DFT results

- Al(CH3)2Cl/Ni(111) adsorption system: rev-vdW-DF2 (remark: a bond is so stretched that an adsorbate may be little more than its pieces; a pose with a barely broken bond is lower; some starts fell apart, so it may be short-lived) zero-point energy change on adsorption -0.01 eV, net Bader charge on the adsorbate 0.34 e, work function change on adsorption (one adsorbate per 0.85 nm²) -0.61 eV, highest harmonic wavenumber of the adsorbate 3022 cm-1
- bare Mo(110), reaction HfCl4 → HfCl3* + Cl* at a full inhibitor layer of 3-hexyne (bound by hexyne → C6H9* + ½ H2; 3.3 per nm²), less one molecule per cell,, 1.54 nm² cell, gas at 10 Pa: transition-state theory on optB88-vdW//r²SCAN+rVV10 (remark: not checked against measurements; from a constrained structure, not a true saddle; the rate leaves out the wait in a deeper state, so may be far too fast; the top may be a constrained point on the way into the layer; with estimated vibrations) Arrhenius activation energy of the reaction from the adsorbed state (250 °C) 0.46 eV, log10 of the rate constant of the reaction from the adsorbed state in s⁻¹ (250 °C) 8.4, log10 of the reverse rate constant in s⁻¹ (250 °C) -1.4, log10 of the reaction probability per collision (250 °C) -2.9
- In-Ga-O in the amorphous phase (In:Ga at. ratio 3:1), O atom (bonded to 2 In and 2 Ga; 2.63 Å from the defect) at interstitial H (charge -1; as H on metal; nearest metals In at 1.8 Å, In at 1.9 Å, Ga at 2.8 Å, Ga at 3.2 Å and In at 3.5 Å): r2SCAN (remark: not checked against measurements; a learned potential made the glass; usually not the lowest form at this charge; without the cell's charged background, about 0.2 eV higher per unit of positive charge; with the core hole its sign may differ) initial-state O 1s binding-energy shift (relative to its element's mean in the defect-free film) 0.45 eV, initial-state O 1s binding-energy shift (relative to the same atom without the defect) -0.28 eV
- alpha-quartz SiO2, carbon-for-silicon substitution adjacent to a tin-for-silicon substitution, charge state +1, C1 symmetry: HSE06 at r²SCAN's lattice mean distance from C to 3 O neighbours (for the defect's C) 1.274 Å
- an interstitial N2 molecule in amorphous In-Zn oxide (In:Zn = 5:1), at a site beside a void where it rests at charge 0 as an N2 molecule, with N bonded to In at 2.53 Å, and N bonded to no metal, Fermi level at the conduction band minimum, against N2 gas: DD-PBE0 (remark: a learned potential made the glass; not checked against measurements; without dispersion; one site in one model) formation energy (charge 0) 1.23 eV
- aqueous-phase conversion of [Al(H2O)6]³⁺ to [Al(C2H3O3)(H2O)4]²⁺ by uptake of C2H3O3⁻ and loss of 2 H2O, ligand, in any protonation state: glycolate: ωB97M-V/SMD//B3LYP-D4 with 12 explicit outer waters (remark: this method missed its lab check; the method's mean absolute error on like measurements is 1.8 log units) log10 of the binding constant at 25 °C 5.5, standard Gibbs energy of reaction at 25 °C -31.2 kJ/mol
- the reaction SiF* + H* → HF* + Si* on Ni/Si-terminated NiSi(111): optB88-vdW//rev-vdW-DF2 (remark: not checked against measurements) reaction energy (each species adsorbed separately) 1.80 eV
- RhCl(CO)2/Rh(211) adsorption system: RPBE//rev-vdW-DF2 (remark: the same calculation in rev-vdW-DF2 missed its lab check; some starts fell apart, so it may be short-lived) adsorption energy (negative if bound) -2.63 eV, formation energy (against Rh(s), CH4(g), H2O(g), HCl(g) and H2(g)) 2.00 eV
- otherwise H-covered (000-1) surface of 4H-SiC, reaction BH3(g) → BH2* + H* (dissociative adsorption) at two neighbouring top atoms (bare C and bare C), surface cell area 0.98 nm²: rev-vdW-DF2//r²SCAN+rVV10 (remark: not checked against measurements) adsorption energy before reaction (negative if bound) -1.61 eV, reaction energy (from the separated reactants to the product) -4.66 eV
- N2O adsorbed on β-Si3N4(0001) with 6.0 NH2 and 6.0 NH per nm², coverage 0.67 per nm², intact: r²SCAN+rVV10 (remark: not checked against measurements) adsorption energy (negative if bound) -0.26 eV
- θ-CuAl2(001) slab with one Ti atom substituted at the Cu site 1.0 Å below its Al-terminated surface: RPBE on rescaled rev-vdW-DF2 geometries (remark: the same calculation in rev-vdW-DF2 missed its lab check on pure metals) substitution energy (Ti taken from solid Ti, Cu returned to solid Cu) 0.61 eV, segregation energy (from the like site 3.5 Å deep, negative if this site is favored) -0.59 eV
- gaseous cyclo[C(O)CH2CHCHCHCHCHCH], 10 Pa in 100 Pa of N2: unimolecular rate theory on CCSD(T)//PBE0-D3(BJ) (remark: the same calculation in ωB97M-V missed its lab check on main-group rates; faster routes may be missing; a species has a lower, rearranged form) log10 of an upper bound on the total one-step unimolecular decomposition rate in s⁻¹ (100 °C) -34.8, log10 of an upper bound on the total one-step unimolecular decomposition rate in s⁻¹ (200 °C) -24.0, log10 of an upper bound on the total one-step unimolecular decomposition rate in s⁻¹ (300 °C) -16.9, log10 of an upper bound on the total one-step unimolecular decomposition rate in s⁻¹ (400 °C) -11.9, temperature at which an upper bound on the total one-step unimolecular decomposition rate reaches 0.01 s⁻¹ 755 °C
- amorphous Ga-Zn oxide (Ga:Zn = 2:1), Ga atom (neighbours O at 1.78, 1.83, 1.88 and 1.90 Å; nearest metal Ga at 2.97 Å; 4.34 Å from the defect) at an O vacancy (charge +1; the missing O was bonded to 3 Ga; nearest metals Ga at 1.8 Å, Ga at 1.8 Å, Ga at 2.6 Å, Ga at 3.5 Å and Ga at 3.5 Å): LAK on r²SCAN geometries (remark: not checked against measurements; a learned potential made the glass; the isotropic part lacks core polarization; this form is never the stable one in HSE06) isotropic ⁶⁹Ga hyperfine coupling 50.5 MHz, principal ⁶⁹Ga hyperfine value (smallest in size) 47.7 MHz, principal ⁶⁹Ga hyperfine value (middle in size) 48.0 MHz, principal ⁶⁹Ga hyperfine value (largest in size) 55.7 MHz
- gaseous Ag(CNMe), name: (methyl isocyanide)silver: ωB97M-V//ωB97X-D3(BJ) Ag 5s share of the orbital emptied by vertical ionization 78 %, C 2s share of the orbital emptied by vertical ionization 7 %, share of the orbital emptied by vertical ionization that lies outside the free atoms' occupied shells 10 %, root-mean-square radius of the orbital emptied by vertical ionization 2.0 Å
- wurtzite CdS (space group P63mc), Cr on Cd's site: r²SCAN+rVV10 with HSE06 band edges (remark: less sure for a partly filled d or f shell; this method missed its lab check) transition level above valence band (+2/+1) 0.39 eV, transition level below conduction band (+2/+1) 1.84 eV, transition level above valence band (+1/0) 1.16 eV, transition level below conduction band (+1/0) 1.07 eV [measured: CdS (P63mc): defect level below the conduction band 1.5 eV (for Cr, donor, Cr2+(d4), approximate value), defect level below the conduction band 1.5 eV (for Cr, donor, ionization of Cr2+, approximate), defect level above the valence band 1.47 eV (for Cr, donor (0/+), substitutional on cation site)]
- 2×1-reconstructed Si(100) with each dimer atom terminated by one H, reaction Si-H* + Hf(NEtMe)4 → Si-Hf(NEtMe)3* + HNEtMe (ligand exchange on a hydrogen-ended surface), surface cell area 1.18 nm²: ωB97M-V//r²SCAN+rVV10 (remark: not checked against measurements; a lower path may exist) overall barrier (largest rise from any state to a later one, desorption included) 0.93 eV
- Ba-doped tetragonal (P42/nmc) Hf0.5Zr0.5O2 with Ba on 6.25% of cation sites and compensating vacancies on 3.12% of O sites, fully relaxed Hf15Zr15Ba2O62 supercell, one special quasi-random structure: r2SCAN (remark: the same calculation in r2SCAN+rVV10 missed its lab check; the tetragonal cell is distorted, and is tetragonal only on average; linear only in small fields) mean static permittivity (at fixed strain) 30.4, lowest principal static permittivity (at fixed strain) 24.6, middle principal static permittivity (at fixed strain) 30.1, highest principal static permittivity (at fixed strain) 36.7
- one xenon atom on suspended defect-free graphene, at the maximum of the minimum-energy path through the sheet: rev-vdW-DF2 on r²SCAN+rVV10 geometries (remark: bonds of the sheet break open; the spin state depends on the k-mesh) net spin moment 0.00 μB, size of the largest atomic moment that opposes the main one (in its PAW sphere) 0.18 μB, size of the largest atomic moment (in its PAW sphere) 0.30 μB
- short-circuited Pt(001)/PbTiO3(001)/Pt(001) capacitor with a tetragonal P4mm film, single-domain TiO2-terminated slab at -3% biaxial misfit strain, 17 cation layers thick, fcc Pt constrained to the slab's in-plane lattice, abrupt contacts: HSE06 band edges on the r²SCAN+rVV10 line-up (remark: this method missed its lab check) electron barrier (interface that the polarization points away from) 1.92 eV, electron barrier (interface that the polarization points toward) 2.12 eV, hole barrier (interface that the polarization points away from) 1.11 eV, hole barrier (interface that the polarization points toward) 0.91 eV
- a-InGaZnO4 (cooling rate 270 K/ps), O atom (bonded to 3 Ga at 1.86 to 1.97 Å), quenched structure 4, no defects: r2SCAN (remark: such values missed their lab check; a learned potential made the glass) quadrupole coupling C_Q of ¹⁷O 6.24 MHz, field-gradient asymmetry η 0.20
- GaN, hydrogen interstitial adjacent to interstitial nitrogen, charge +1, C1 symmetry, local vibrational mode: the highest of 7, mainly a stretch of N-H: r2SCAN harmonic wavenumber 3175 cm-1, harmonic wavenumber (D in place of the defect's H) 2317 cm-1, harmonic wavenumber (¹⁵N in place of ¹⁴N at the defect's N) 3169 cm-1
- amorphous In-Ga-Zn oxide (In:Ga:Zn = 5:1:6), O atom (bonded to 2 In, 1 Ga and 1 Zn; 3.46 Å from the defect) at an O vacancy (charge 0; the missing O was bonded to 3 In; nearest metals In at 1.3 Å, In at 2.2 Å, In at 3.0 Å, Zn at 3.3 Å and In at 3.3 Å): r2SCAN (remark: not checked against measurements; a learned potential made the glass; includes a lasting rearrangement of the glass; with the core hole its sign may differ) initial-state O 1s binding-energy shift (relative to its element's mean in the defect-free film) 0.41 eV, initial-state O 1s binding-energy shift (relative to the same atom without the defect) 0.04 eV
- slab model of the orthorhombic Pca21 ZrO2 (100) surface (free-standing, 6 cation layers), c-axis polarization, 3 H2O added to each side of the slab, in-plane cell area 26 Å²: PBEsol on r²SCAN+rVV10 geometries (remark: the same calculation in r2SCAN+rVV10 missed its lab check) surface energy (mean of both faces, relative to the crystal and free H2O at 0 K) -0.55 J/m2, energy change from the bare film (per H2O taken up, negative if favorable) -1.074 eV
- amorphous In-Ga oxide (In:Ga = 1:5), O atom (bonded to 3 Ga; 3.25 Å from the defect) at an O vacancy holding two H (charge 0; as two H on metals; the missing O was bonded to 3 Ga; nearest metals Ga at 2.0 Å, Ga at 2.0 Å, Ga at 2.5 Å, Ga at 3.2 Å and Ga at 3.6 Å): r2SCAN (remark: not checked against measurements; a learned potential made the glass; with the core hole its sign may differ) initial-state O 1s binding-energy shift (relative to its element's mean in the defect-free film) -0.35 eV, initial-state O 1s binding-energy shift (relative to the same atom without the defect) -0.06 eV